According to PBEsol, Sb substituting for Sn (next to 4 Si) in Sn2Ge3Si7 (P3m1) (1 in 6) has a substitution energy of 0.5 eV.